With DFT-PBEsol, we obtain for Hf2ZrNi3Al3 (space group Amm2) a Hf–neighbour distance averaged over the 11 closest atoms of 2.832 Å.